Calculated properties

Ti substituting for Si at the Σ5 (310)[001] symmetric tilt grain boundary in fluorite CoSi2, Γ = 1/0.89 atoms/nm² by PBEsol (remark: not checked against measurements; the solute relaxes over 1 Å off that site) -> E_seg,min (from a substitutional site in bulk CoSi2, negative if bound) -1.19 eV
gaseous SiO, name: silicon monoxide by binary-encounter-Bethe (BEB) theory on G0W0 levels//ωB97X-D3(BJ) (remark: this method missed its lab check) -> peak total electron-impact ionisation cross-section 4.75 Å²
HfSiO4 with an amorphous structure, reaction Si-O + NH3 → Si-NH2 + H-O of one molecule with one Si-O bond, breaking one 1.59 Å bond picked to give a low-energy product, where the target Si has 4 bonds to O and the outgoing O has 1 to Si and 1 to Hf, meeting at 103° by PBE0-D3(BJ) on r2SCAN+rVV10 geometries (remark: not checked against measurements; a learned potential made the glass; the search is unsure in glasses with a metal) -> pre-reactive complex energy relative to the separated reactants (free molecule and empty glass) -0.37 eV
gaseous AlEt2, name: diethylaluminium by binary-encounter-Bethe (BEB) theory on G0W0 levels//ωB97X-D3(BJ) (remark: this method missed its lab check) -> peak total electron-impact ionisation cross-section 16.4 Å²
amorphous In-Ga-Zn oxide (In:Ga:Zn = 2:3:1), O atom (bonded to 1 In, 2 Ga and 1 Zn; 3.80 Å from the defect) at interstitial H (charge -1; as a hydroxyl; nearest metals Ga at 2.5 Å, In at 2.7 Å, Ga at 2.9 Å, In at 2.9 Å and Ga at 3.1 Å) by r2SCAN (remark: such values missed their lab check; a learned potential made the glass; metals trap two of the electrons, and in HSE06 such forms are almost never as stable as charge +1) -> ¹⁷O NMR quadrupolar coupling parameter C_Q 3.10 MHz, quadrupolar asymmetry parameter ηQ 0.58
NiCl2(10-14) + 1 NiCl2 unit, reaction Ni* + 2 Cl* + HBr(g) → NiClBr(g) + HCl(g) at the added Ni atom (originally bonded to 4 Cl), cell area 1.44 nm² by ωB97M-V//r2SCAN+rVV10 (remark: r2SCAN+rVV10 missed its lab check on which materials etch) -> ΔE_rxn per atom removed (overall reaction) 1.34 eV
β-Si3N4(0001) with NH2 and NH coverages of 6.0 and 6.0 nm⁻², band of the rock of NH2 bonded to Si (the lower in wavenumber of 2 such; one mode per cell) at the reacting site after the step N-H* + HfI4 → N-HfI3* + HI, simulation cell of 1.5 nm² by r2SCAN+rVV10 (remark: such values missed their lab check in r2SCAN+rVV10; the product may have lower forms) -> harmonic frequency ω 819 cm⁻¹
monoclinic HfO2 in P21/c, Sn on Hf's site next to interstitial H, net spin 1 μB at charge 0 and 0 μB at charge -1, in a metastable form at charge 0 by r2SCAN (remark: one charge is never the lowest (negative U); it has rearranged away from the named sites; such values missed their lab check) -> FWHM at 0 K of the luminescence from electron capture by a centre of charge 0 0.56 eV
interstitial C close to the interfaces between SiO2 and both polar basal faces of 4H-SiC (model 3), 4.9 Å inside the a-SiO2 layer from interface 1, the (0001) Si face of 4H-SiC, (1 O, 1 Si) bonding in the +2 charge state, (1 O, 2 Si) in the -1 charge state by HSE06 (remark: one site in one model) -> net spin moment, q = -1 1 μ_B, d(C–O), shortest bond of the C atom, q = -1 1.321 Å, IAO charge of the C atom, charge state -1 -0.50 e, Hirshfeld spin moment of the C atom carrying the most spin, charge state -1 0.47 μ_B
rhombohedral LaAlO3 in R-3c, Mg_Al–H_i pair, charge -2, C1 symmetry, local vibrational mode: the highest of 3 by r2SCAN (remark: may depend on the cell's size and k-points) -> fraction of the mode's kinetic energy localized on the defect's H atom 0.99, tilt of the defect H atom's oscillation direction away from the c-axis 55 °
bixbyite In2O3, point defect Pd_In, charge 0, spin 1/2, on the In site with 6 O at a mean 2.18 Å, about Ci symmetry, nucleus: In with 6 O at 2.13 to 2.23 Å, 3.32 Å from the atom with the most spin, mean of 2 alike by r2SCAN on HSE06 geometries (remark: rough, as it's sensitive to the k-mesh; the isotropic part lacks core polarization) -> isotropic hyperfine coupling constant a_iso for ¹¹⁵In -12.8 MHz, ¹¹⁵In dipolar hyperfine coupling T (A∥ = A_iso + 2T) 0.21 MHz
Al3Sc in Pm-3m, random distribution of Ge on the Al sublattice, mean over directions with stationary atoms, defect-to-lattice-site ratio 5.8:100, or 8% of the aluminum positions by LDA + Kubo-Greenwood on PBEsol geometries -> electrical resistivity in the T → 0 limit 13.8 μΩ cm, specific residual resistivity of the defects ρ0/c 2.4 μΩ cm per % of sites
amorphous In-Ga mixed oxide with a molar In-to-Ga ratio of 2:1, O atom (bonded to 3 In and 1 Ga at 1.93 to 2.36 Å), pristine structure from quench run 5 by HSE06 on r2SCAN geometries (remark: such values missed their lab check; a learned potential made the glass) -> ¹⁷O NMR quadrupolar coupling parameter C_Q -3.18 MHz
amorphous In-Ga-Zn-O (In:Ga:Zn = 4:1:1), O atom (bonded to 2 In and 1 Ga; 2.38 Å from the defect) at interstitial H (charge -1; as a hydroxyl; nearest metals In at 2.6 Å, In at 2.7 Å, In at 2.7 Å, In at 2.7 Å and In at 2.7 Å) by LAK on r2SCAN geometries (remark: such values missed their lab check; a learned potential made the glass; the structure isn't a minimum in HSE06; it may ionize in a larger cell; metals trap two of the electrons, and in HSE06 such forms are almost never as stable as charge +1) -> ¹⁷O NMR quadrupolar coupling parameter C_Q 4.42 MHz
Ir(111), with a quarter layer of O in fcc hollows (2×2), Cl atom (bonded to Mo; one of 2 alike) of intact adsorbed MoOCl4, coverage 0.98 per nm² by r2SCAN on r2SCAN+rVV10 geometries (remark: at best metastable, as a reacted form is lower) -> ground-state Bader charge of Cl -0.45 e, net Bader charge of the core-ionized chlorine atom, core-hole charge included 0.07 e, ΔN_Bader of the adsorbate (core-hole state minus ground state, overestimates charge transfer) 0.73, spread of the Cl 2p3/2 initial-state shifts across like atoms (highest minus lowest) 0.15 eV
adsorbate-free monoclinic ZrO2(001) surface, ordered monolayer of the phosphonic acid C8H19O3P (R-PO(OH)2 → RPO3H* + H*, R = octyl, H* on a surface anion), molecules packed at 3.73 per nm², 1 to a cell by r2SCAN+rVV10 on rev-vdW-DF2 geometries (remark: this kind of calculation missed its lab check; such changes were mostly too negative; the surface may rebuild to a lower form) -> coating-induced vacuum level shift without band bending -1.14 eV